{"formula": "monoclinic Mg2ZnO3", "sg": "Cc", "case": "(001) biaxial strain, ε = -1.2%", "xc": "r2SCAN", "lattice parameter along the a axis [Å]": 5.514, "unit-cell edge length b [Å]": 9.539, "cell parameter along the c axis [Å]": 5.624, "ρ [g/cm³]": 3.853, "nearest-neighbor distance averaged over all atoms [Å]": 1.957, "d_min(Zn–first shell) [Å]": 1.970}